Computed values

We ran DFT-r2SCAN on In3P6N13 (space group R3m) and found that its shear modulus is 78 GPa and its Young's modulus is 198 GPa. We ran DFT-HSE06 on Cr23RuO72 (space group Pm) and found that its theoretical band gap is 2.15 eV. When ordered Hg0.75Cd0.25Se (space group Pmn2_1) is calculated with r2SCAN+rVV10, the density is 7.40 g/cm³, the energy above competing phases is 25 meV/atom, the cohesive energy is 2.14 eV/atom and the states at Fermi level is 0.00 per eV per atom. We ran DFT-r2SCAN on Ti2Au3C (space group P6_3/mmc) and found that its net magnetic moment is 0.00 μB/atom. When Li2SnTe3 (space group C2/m) is calculated with r2SCAN+rVV10, the formation energy is -0.62 eV/atom. We ran r2SCAN+rVV10 on GaGeSb (space group P-3m1) and found that its density is 5.49 g/cm³, its energy above competing phases is 83 meV/atom, its cohesive energy is 3.35 eV/atom and its states at Fermi level is 0.05 per eV per atom. When TcIn15Al16Sb31Te (space group Cm) is calculated with r2SCAN+rVV10, the bulk modulus is 52 GPa. We ran RPBE on the Zr2Co3Ga(10-12) surface (space group P6_3/mmc) and found that its adsorption energy of N by RPBE is -1.14 eV.